Formula & Symmetry & Case & Method & Remark & Result & observed \\
\hline
ordered Hf$_{1.5}$Ti$_{1.5}$Ni$_{2}$Zn & I4/mmm & ordered, space group I4/mmm, 100% unlike pairs & GGA-PBEsol & - & formation energy -0.31 eV atom⁻¹ & - \\
Ga$_{2}$NY$_{6}$ & Fm$\bar{3}$m & - & HSE & - & formation energy -0.68 eV atom⁻¹ & - \\
PW & I4$_{1}$/amd & - & r²SCAN & - & crystal density 11.97 g/cm3; average nearest-neighbor distance 2.466 Å; cell length a 3.183 Å; unit-cell edge length c 23.53 Å; mean bond length between the P site and its 2 nearest neighbours 2.466 Å & PW (Pnma): density 12.4 g/cm³ \\
InAl4N2P3 & R3m & - & GGA-PBEsol & - & calculated electronic band gap 0.00 eV & - \\
Au$_{2}$Ta & Immm & - & BLYP & doubtful: it includes the strain energy of another functional's geometry & formation energy 0.13 eV atom⁻¹ & - \\
LaIrBiO6 & P-31c & - & GGA-PBEsol & - & average DOS within approximately ±0.4 eV of the Fermi level 0.436 states/eV per atom; spin polarization near the Fermi level -24.60 %; maximum local spin moment 0.584 μ_B & - \\
O$_{2}$Se & P1 & - & r2SCANh & - & calculated minimum vertical band gap 4.595 eV & - \\
AuCa$_{2}$P & R3m & - & PET-OMat-S (machine-learned potential) & - & VRH shear modulus G 14.27 GPa; VRH Young's modulus 37.98 GPa; elastic stiffness constant C$_{11}$ 60.92 GPa; elastic stiffness constant C$_{12}$ 32.40 GPa; elastic stiffness constant C$_{13}$ 24.12 GPa; elastic stiffness constant C$_{33}$ 55.68 GPa & - \\
CdSe$_{5}$Sn$_{4}$ & I4/m & -0.75% biaxial strain parallel to (001) & r²SCAN & doubtful: the cells may differ in a second way, such as a distortion that only some of them made, so their differences needn't come from the stated change & cell volume per atom 26.6 Å^3/atom & - \\
Ge$_{2}$N$_{2}$O & Cmc2$_{1}$ & uniaxial [010] strain of +1% & mBJ & doubtful & orientationally averaged effective hole mass (harmonic average) 1.742 m₀ & - \\
Ni$_{3}$Pd$_{3}$Sn$_{2}$ & P2$_{1}$/m & - & PET-OMAD-S (machine-learned potential) & - & cell volume per atom 14.2 Å^3/atom & - \\
Mn$_{2}$OsSi & F$\bar{4}$3m & at the lattice parameters of Mn$_{2}$FeSi & WC & - & average DOS within approximately ±0.2 eV of the Fermi level 0.317 states/eV per atom; average Fermi velocity 2.705 10⁵ m/s; spin polarization near the Fermi level 28.77 %; maximum local spin moment 2.059 μ_B & - \\